| Formula | Symmetry | Functional | Result |
|---|---|---|---|
| Ba3Sc2O5I2 | I4/mmm | r²SCAN+rVV10 | I 5p PDOS per atom integrated over occupied states 5.7; DOS-weighted average of E − E_VBM over occupied I 5p states -1.19 eV |
| Zn9Mn3(PO4)8 | P-1 | r²SCAN+U | atomic volume 13 Å^3/atom |
| C18H20N6O10 | C2 | r²SCAN+rVV10 | mh* (13° from a) 1.1 m_0; m*h,b 5.5 m_0; effective hole mass along a direction tilted 13° from the normal to the a–b plane 12 m_0 |
| MgScS2 | R-3m | r²SCAN | width of the hyperbolic region 0.63 eV; absorptive part ε2 of the interband dielectric function averaged from 800 to 2500 nm 1.6 |